First-principles data

HSE predicts that Be vacancy in BeS [R3m] (site 3a at 0 0 0.68) (remark: further charges may be stable) has a (-/2-) level relative to the valence band maximum of 1.41 eV and a (-/2-) level's depth below the conduction band minimum of 2.69 eV.
DD-RSH-CAM gives Li replacing Mg in B1 magnesia (remark: further charges may be stable) a zero-phonon line for electron capture in charge state 0 of 6.66 eV, an E_rel (e⁻ capture at q = 0) of 1.50 eV, an average phonon energy for electron capture in charge state 0 of 67 meV, a Huang–Rhys factor S (lower bound, electron capture, q = 0) of 22.2, a classical barrier for nonradiative electron capture in the 0 charge state of 4.46 eV and a photoluminescence peak energy for radiative recombination of a conduction-band electron with the defect in charge state 0 of 5.17 eV.
r²SCAN predicts that AuAg3Ca2(001) [Cm] (CaAg-terminated, with Ag beneath) has a work function of 3.2 eV.
HSE gives C replacing N paired with a B antisite on the N site in h-boron nitride [P63/mmc] (remark: B_N–C_N(-3) may not be converged) a net spin magnetic moment ms at defect charge -3 of 0 μB.
HSE gives B replacing Si in Sr3SiO [Pnma] a (+/0) level relative to the valence band maximum of 0.03 eV, a donor ionization energy (+/0) of 0.68 eV, an acceptor ionization energy (0/-) of 0.33 eV and a (0/-) level's depth below the conduction band minimum of 0.37 eV.
r²SCAN with HSE06 band edges gives interstitial H in SrAl2Sb2O7 [R32] (in the growth that favours it most) (remark: further charges may be stable) a formation energy E_f of the defect with charge +1 for a Fermi level at the top of the valence band of -1.33 eV, a formation energy E_f of the defect with charge 0 for a Fermi level at the top of the valence band of 1.83 eV and a formation energy E_f of the defect with charge -1 for a Fermi level at the top of the valence band of 4.92 eV.
HSE predicts that the (101) surface of SrCaO2 [I41/amd] (ending in SrO over CaO, from the bulk band edges) has an electron affinity (EA) of -0.8 eV.
r²SCAN gives the (111) surface of ErAu [Pm-3m] (ending in Er over Au) a work function of 2.6 eV.